Computed values

[PBE0-D3(BJ)//ωB97X-D3(BJ)] gas-phase ligand exchange Si(CH3)3(N(CH3)2) + Al(CH3)3 → Si(CH3)4 + Al(N(CH3)2)(CH3)2 (remark: not checked against measurements): reaction enthalpy at 298 K = -42.8 kJ/mol
[PBE0-D3(BJ)//ωB97X-D3(BJ)] the gas-phase protolysis NbCl5 + HCOOH → Nb(HCOO)Cl4 + HCl (remark: the same calculation in ωB97M-V missed its lab check on transition metals' reaction enthalpies): reaction enthalpy at 298 K = -5.3 kJ/mol
[PW6B95-D3(BJ)//ωB97X-D3(BJ)] gas-phase reaction HfI4 + Si(NH2)3 → HfI3 + SiI(NH2)3, second reactant: a molecular model of a K centre, which is a threefold Si with an unpaired electron; surface modeled: silicon nitride (remark: not checked against measurements; the pair has a much lower bound form, so the molecule may stay on the site instead; strong spin-orbit coupling is left out): reaction enthalpy at 298 K = 13.8 kJ/mol
[PW6B95-D3(BJ)//ωB97X-D3(BJ)] gas-phase reaction Al(CH3CH(CH3)O)(CH3)2 + cyclo[NHSiH2NHSiH2] → Al(NHSiH2NHSiH2OCH(CH3)2)(CH3)2, second reactant: a molecular model of a silazane ring of two Si; surface modeled: silicon nitride (remark: not checked against measurements; the new group bends back onto the metal, which a surface may not allow; a structure keeps a stray imaginary mode; the bond is only partly broken in the product): reaction enthalpy at 298 K = -167.4 kJ/mol
[r2SCAN-D4//ωB97X-D3(BJ)] gas-phase oxidative addition Mo(CH2CHCH2)Cp(CO) + CH3CH2I → Mo(CH2CHCH2)(C2H5)CpI(CO) (remark: the same calculation in ωB97M-V missed its lab check on transition metals' reaction enthalpies): reaction enthalpy at 298 K = -101.7 kJ/mol
[CCSD(T)//PBE0-D3(BJ)] the gas-phase reaction BiH2(OEt) → BiH + EtOH (remark: not checked against measurements; spin-orbit coupling is treated only roughly): reaction enthalpy at 298 K = 1.9 kJ/mol
[CCSD(T)//PBE0-D3(BJ)] gas-phase reaction YI3 + NH3 → YI2(NH2) + HI (remark: not checked against measurements): reaction enthalpy at 298 K = 99.6 kJ/mol
[r2SCAN-D4//ωB97X-D3(BJ)] gas-phase silylation ScCp3 + SiH4 → Sc(SiH3)Cp2 + CpH (remark: not checked against measurements): reaction enthalpy at 298 K = 104.2 kJ/mol
[ωB97M(2)//PBE0-D3(BJ)] the gas-phase reaction TiCp2HMe → TiCp2 + CH4 (remark: not checked against measurements): reaction enthalpy at 298 K = 10.4 kJ/mol
[ωB97M-V//PBE0-D3(BJ)] gas-phase reaction InMe2(OiPr) → InMe2(OH) + propene (remark: not checked against measurements): reaction enthalpy at 298 K = 58.3 kJ/mol, Gibbs energy of reaction at 298 K and 1 bar = 6 kJ/mol, Gibbs energy of reaction at 500 K and 1 bar = -31 kJ/mol, Gibbs energy of reaction at 700 K and 1 bar = -69 kJ/mol
[CCSD(T)//PBE0-D3(BJ)] the gas-phase reaction HfCl3(NHtBu) → HfCl3(NH2) + Me2C=CH2 (remark: not checked against measurements): reaction enthalpy at 298 K = 77.7 kJ/mol
[r2SCAN-D4//PBE0-D3(BJ)] gas-phase reaction Ru(EtCp)(dmpd) + H2 → Ru(dmpd)H + EtCpH, dmpd: 2,4-dimethylpentadienyl (remark: not checked against measurements): reaction enthalpy at 298 K = 286.7 kJ/mol
[PBE0-D3(BJ)//ωB97X-D3(BJ)] the gas-phase protolysis GaF3 + HCl → GaClF2 + HF: reaction enthalpy at 298 K = -37.4 kJ/mol
[ωB97M-V//PBE0-D3(BJ)] gas-phase reaction InMe2(NEtMe) → InHMe2 + MeN=CHMe (remark: not checked against measurements): reaction enthalpy at 298 K = 89.0 kJ/mol, Gibbs energy of reaction at 298 K and 1 bar = 40 kJ/mol, Gibbs energy of reaction at 500 K and 1 bar = 4 kJ/mol, Gibbs energy of reaction at 700 K and 1 bar = -33 kJ/mol
[PBE0-D3(BJ)//ωB97X-D3(BJ)] ligand-exchange pathway from TiI4 + SiH(CH3)3 to TiHI3 + SiI(CH3)3 in the gas phase (remark: not checked against measurements): reaction enthalpy at 298 K = 73.1 kJ/mol
[RPBE//PBE0-D3(BJ)] the gas-phase reaction Al(EtCp)(CH3)2 → AlH(CH3)2 + cyclo[C(CHCH3)CHCHCHCH] (remark: the same calculation in ωB97M-V missed its lab check): reaction enthalpy at 298 K = 116.7 kJ/mol
[ωB97M-V//PBE0-D3(BJ)] gas-phase reaction AlBr2Cl → AlBrCl + Br (remark: not checked against measurements): reaction enthalpy at 298 K = 406.6 kJ/mol
[PBE0-D3(BJ)] gas-phase reaction Ir(acac)(chd) + NH3 → Ir(NH2)(chd) + Hacac, acac: acetylacetonato, chd: 1,3-cyclohexadiene (remark: not checked against measurements): reaction enthalpy at 298 K = 94.5 kJ/mol, reaction entropy at 298 K and 1 bar = 51 J/(mol K)
[PW6B95-D3(BJ)//ωB97X-D3(BJ)] the gas-phase protolysis WF6 + HCOOH → W(HCOO)F5 + HF (remark: the same calculation in ωB97M-V missed its lab check on transition metals' reaction enthalpies): reaction enthalpy at 298 K = 46.4 kJ/mol
[PBE0-D3(BJ)] the gas-phase reaction NbF5 + SiH4 → NbHF4 + SiH3F (remark: not checked against measurements): reaction enthalpy at 298 K = 46.5 kJ/mol, reaction entropy at 298 K and 1 bar = 23 J/(mol K)
[ωB97M(2)//PBE0-D3(BJ)] gas-phase reaction AlH2(OtBu) → AlH2(OH) + Me2C=CH2 (remark: not checked against measurements): reaction enthalpy at 298 K = 58.7 kJ/mol
[PBE0-D3(BJ)] gas-phase reaction SiH3OCH(CH3)2 → CH3CHCH2 + SiH3OH (remark: not checked against measurements): reaction enthalpy at 298 K = 70.0 kJ/mol, reaction entropy at 298 K and 1 bar = 164 J/(mol K)
[ωB97M(2)//PBE0-D3(BJ)] the gas-phase reaction BMe2(NHEt) → BMe2(NH2) + C2H4 (remark: not checked against measurements): reaction enthalpy at 298 K = 71.5 kJ/mol
[RPBE//PBE0-D3(BJ)] gas-phase reaction Al(CH3CH(CH2)CH3)Br2 → AlBr2 + CH3CH(CH2)CH3 (remark: not checked against measurements): reaction enthalpy at 298 K = 270.1 kJ/mol